Simulation summary

* CeCr4Mn3O12 (space group Im-3): MS0 (remark: not the ground state) electron spin polarization in an energy window around EF -15.10 %, max. atomic spin moment ms 3.795 Bohr magnetons
* MnVCrWO8 (space group Cmm2): r2SCAN electron spin polarization in an energy window around EF 99.63 %, max. atomic spin moment ms 3.921 Bohr magnetons, excess enthalpy over a mechanical mixture of Cmmm MnCr2WO8 and Cmmm MnV2WO8 -15.46 meV per atom
* AuC2Cr4Ge (space group P-6m2, hexagonal), Cr-site Co (Co_Cr) (site 2 of 2), 1-in-16 replacement: r2SCAN (remark: doubtful) electron spin polarization in an energy window around EF 29.76 %, max. atomic spin moment ms 2.481 Bohr magnetons
* (001)-oriented Cu8Fe surface (space group I4/mmm, tetragonal), film thickness 5.3 Å: PBEsol (remark: not the ground state; doubtful) electron spin polarization in an energy window around EF -39.01 %
* (111)-oriented L12 Fe3Ni surface (space group Pm-3m, cubic), film thickness 8.0 Å: PBEsol electron spin polarization in an energy window around EF -37.59 %, max. atomic spin moment ms 2.637 Bohr magnetons
* (110)-oriented N5Ti2V2Zr surface (space group I4/mmm, tetragonal), film thickness 6.4 Å: HSE06 (remark: doubtful) electron spin polarization in an energy window around EF -58.88 %
* Se7TaTeW3 (space group P3m1, trigonal), W-site Mo (Mo_W) (site 1 of 3), 8.33% Mo doping: HSE06+D3(BJ) electron spin polarization in an energy window around EF -13.52 %, total spin moment ms of the cell 3.455 Bohr magnetons, max. atomic spin moment ms 0.434 Bohr magnetons
* (110)-oriented Fe2Ni2PdPt surface (space group P4/mmm, tetragonal), film thickness 11.1 Å: r2SCAN (remark: doubtful) electron spin polarization in an energy window around EF -74.48 %
* CdNi4Yb (space group F-43m, cubic): OFR2 (remark: doubtful) electron spin polarization in an energy window around EF -15.47 %
* Co3NiTi2 (space group R-3m, rhombohedral), Ti-site Mo (Mo_Ti), 1-in-8 replacement: HSE12 electron spin polarization in an energy window around EF -8.51 %, total spin moment ms of the cell 16.08 Bohr magnetons, max. atomic spin moment ms 2.077 Bohr magnetons
* FeNb6Sn (space group Pm-3, cubic), Sn-site Pb (Pb_Sn), 1-in-4 replacement: r2SCAN electron spin polarization in an energy window around EF 19.49 %, total spin moment ms of the cell 5.67 Bohr magnetons, max. atomic spin moment ms 2.692 Bohr magnetons
* FeGa5 (space group I4/mcm, tetragonal), Ga-site In (In_Ga) (2-fold site), 1-in-20 replacement: HSE12s (remark: doubtful) electron spin polarization in an energy window around EF -20.74 %, total spin moment ms of the cell 10.42 Bohr magnetons, max. atomic spin moment ms 3.051 Bohr magnetons
* B2 VRu (space group Pm-3m), Ge substituting for V, 25% Ge: mBEEF electron spin polarization in an energy window around EF 71.61 %, total spin moment ms of the cell 2.764 Bohr magnetons, max. atomic spin moment ms 1.151 Bohr magnetons
* (101)-oriented MnPRb surface (space group P4/nmm, tetragonal), film thickness 14.5 Å: LDA (remark: doubtful) electron spin polarization in an energy window around EF -39.24 %
* Sc3Ir2Co (space group P-3m1), Zr substituting for Sc (next to 1 Co and 7 Ir), 16.7% Zr: r2SCAN (remark: doubtful: the average over energy may be far from the value at the Fermi level itself, and can even change the other way) electron spin polarization in an energy window around EF 41.36 %
* (11-20)-oriented CuHoPb surface (space group P63mc, hexagonal), film thickness 4.6 Å: PBEsol electron spin polarization in an energy window around EF -55.41 %, max. atomic spin moment ms 3.454 Bohr magnetons